Simulation summary

| Formula | Case | Functional | Remark | Isotropic part of the ¹³⁹La hyperfine tensor [MHz] | Anisotropic ¹³⁹La hyperfine coupling constant b (A∥ = a + 2b) [MHz] |
|---|---|---|---|---|---|
| hexagonal La2O3 | nitrogen-nitrogen pair (N_O–N_O), charge +3, spin 1/2, on the O site with 4 La at a mean 2.39 Å and the O site with 4 La at a mean 2.39 Å, about Ci symmetry, nucleus: La with 6 O at 2.35 to 3.04 Å and 2 N at 2.58 to 2.61 Å, 2.58 Å from the atom with the most spin, mean of 2 alike | PBEsol on HSE06 geometries | the isotropic part lacks core polarization | -30.0 | 8.76 |